Simulation summary

the second transition state in the aqueous oxidation of the Si-Ge bond of Si(GeH3)(OH)2-GeH3 (a cluster model of SiGe) by H2O2 with HF (3 further explicit waters, etchant at 1 mol/L, its parts already together, multistep oxidation; at this point: Ge-O forms, Si-Ge breaks, O-O breaks and H transfer) was studied in ωB97M-V/SMD//B3LYP-D4, where its WBI of the Si–Ge bond to the leaving group equals 0.64, its charge of the central Si in Knizia's intrinsic atomic orbital scheme equals 1.26 e and its IAO charge on the leaving Ge equals 0.14 e. Within ωB97M-V/SMD//B3LYP-D4, the intermediate in the aqueous oxidation of the Si-Ge bond of SiH3-GeH3 (a cluster model of SiGe) by H2O2 (3 further explicit waters, etchant at 1 mol/L, multistep oxidation; at this point: adduct) is found to have a WBI of the Si–Ge bond to the leaving group of 0.94, a charge of the central Si in Knizia's intrinsic atomic orbital scheme of 0.54 e, an IAO charge on the leaving Ge of 0.16 e and a Wiberg bond index of the newly formed Si–O bond of 0.27.